DFT results

MgSn(SO4)3 (space group R3c); r2SCAN shifted to the HSE06 gap; onset of direct absorption at 1 per μm 5.07 eV; calculated onset above band gap 0.47 eV; onset of direct absorption at 10 per μm 7.34 eV; direct absorption at 589 nm 0.00 per μm; efficiency of an ideal solar cell 0.5 μm thick by direct absorption 0.0 %
C17H17N3O3 (space group P-1); r2SCAN+rVV10 shifted to the HSE06 gap; onset of direct absorption at 1 per μm 3.85 eV; calculated onset above band gap 0.07 eV; onset of direct absorption at 10 per μm 4.16 eV; direct absorption at 589 nm 0.00 per μm; efficiency of an ideal solar cell 0.5 μm thick by direct absorption 0.2 %